Computed values

compound  symmetry  method  shear modulus [GPa]  Young's modulus [GPa]
K₂Zn₃Te₄  Ibam  r2SCAN+rVV10  9  25